ordered ZnS0.4Se0.2Te0.4 (I-4m2, No. 119), (100) facet, 6.1 Å thick film by DFT-HSE06 => γ_surf 0.3 J/m²
HfSnS2Te2 (P3m1, No. 156) by r²SCAN+D3(BJ) => electronic DOS in a window of about ±0.4 eV centered on the Fermi energy 0.302 states/eV per atom
Y6RuI10 (P-1, No. 2), neutral interstitial yttrium, cell size N_atoms = 34 by r²SCAN+D3(BJ) => calculated widest gap in the density of states around EF 0.323 eV, calculated HOMO-LUMO gap 0.000 eV
H2CuSeO5 (P-1, No. 2), neutral interstitial fluorine, cell size N_atoms = 36 by DFT-PBEsol (remark: doubtful) => total magnetic moment per cell 3 μB
CaYAgAl (F-43m, No. 216), (110) facet, 10.2 Å thick film by DFT-r2SCAN => γ_surf 0.9 J/m²
LaYCo2 (Amm2, No. 38), neutral yttrium antisite on the lanthanum site, cell size N_atoms = 28 by PBEsol+DMFT => max. long-lived d moment (PM state) 0.259 μB, largest instantaneous d-shell magnetic moment 1.461 μB
Au5CuBi4 (I4, No. 79), (110) facet, 12.1 Å thick film by DFT (LDA) => calculated band gap Eg 0.0 eV
Cs2RhF4Cl2 (I4/mmm), neutral Cs vacancy, 36-atom cell, from the pure elements by DFT-r2SCAN => ΔEf 5.6 eV
Ag2Cu3NiSn2 (Pm, No. 6), neutral nickel monovacancy, cell size N_atoms = 32 by r²SCAN+rVV10 => electronic DOS in a window of about ±0.4 eV centered on the Fermi energy 0.348 states/eV per atom
ordered ZnS0.2Se0.4Te0.4 (Cm, No. 8), neutral interstitial tellurium, vs. pure elements, 30 atoms/cell by DFT-PBEsol => ΔEf 2.5 eV
BaSr2Ca3 (P4/mmm, No. 123) by PET-MAD-S 1.6 (machine-learned potential) (remark: doubtful: it relaxed to a cell whose proportions differ from the given one's by over 8%) => bulk modulus B 13 GPa
RuRh2Al3 (P4/mmm, No. 123), lead-on-aluminum substitution (8-fold site), on 1 of 12 sublattice sites by AM05 => electronic DOS in a window of about ±0.4 eV centered on the Fermi energy 0.295 states/eV per atom
Sb2SeTe2 (P2/m, No. 10), free-standing 2D crystal, 1L nanosheet by PET-OMAD-S+D3(BJ) (machine-learned potential) => enthalpy of formation 0.0 eV per atom
strontium zinc oxide (P3_121, No. 152), (10-10) facet, 6.5 Å thick film by HISS => conduction band minimum below the vacuum level 1.7 eV
Nb2GaN (P63/mmc), (10-10) surface, 10.8 Å film by PET-OMAD-S (machine-learned potential) => γ_surf 2.4 J/m²
Sc6GeS5 (C2/m, No. 12), selenium-on-sulfur substitution (site 3 of 3), on 1 of 20 sublattice sites by DFT-r2SCAN => energy of substitution 0.6 eV